Calculated properties

crystal & space group & system & theory & remark & result \\
\hline
tetragonal NaBaZr$_2$O$_6$ (sodium barium zirconium oxide) & P4/mmm, tetragonal & - & BEEF-vdW & - & density of states within about 0.2 eV of the Fermi energy 0.600 states/eV per atom \\
tetragonal Cs$_2$TlVSe$_4$ (cesium thallium vanadium selenide) & I$\bar{4}$2m, tetragonal & -1.5% strain applied along the [110] axis & HSE06 & - & cell parameter a 8.661 Å; c-axis length 7.830 Å; crystallographic density D$_x$ 4.735 g/cm³; mean nearest-neighbour distance 2.704 Å; shortest Se–neighbor distance in the first coordination shell 2.269 Å; largest Se–ligand distance in the first coordination shell 2.276 Å \\
tetragonal TbSH & P4/nmm, tetragonal & - & PBEsol+SOC & - & magnetic moment per atom 2.0 μB/atom \\
rhombohedral NaRhS$_2$ (sodium rhodium sulfide) & R$\bar{3}$m, rhombohedral & - & PBEsol & - & formation energy per atom -0.6 eV per atom \\
rhombohedral MgCd$_4$S$_2$Se$_3$ & R3m, rhombohedral & - & PBEsol & - & K$_0$ 54 GPa \\
monoclinic K$_3$NaN$_4$I$_2$ & Cm, monoclinic & - & PET-MAD-S 1.6 (machine-learned potential) & without LO-TO splitting & highest-frequency Γ mode without LO–TO splitting 1926 1/cm \\
orthorhombic SrCaMgPAs & Cmc2$_1$, orthorhombic & at 1.5 GPa & PBEsol & - & mean atomic volume 24 Å^3/atom \\
tetragonal Ba$_2$ZrTiN$_4$ (barium zirconium titanium nitride) & P4mm, tetragonal & - & LDA & - & K$_0$ 119 GPa \\